triclinic ScSbSeTe2 in P1, neutral Te on the Sb site (site 2 of 3), 30-atom cell, from the pure elements; optB88-vdW (remark: doubtful: it includes the strain energy of another functional's geometry); formation energy: 1.0 eV
Pd4AuIn in C2/m, (100) surface, 16.8 Å film; HISS; theoretical band gap: 0.0 eV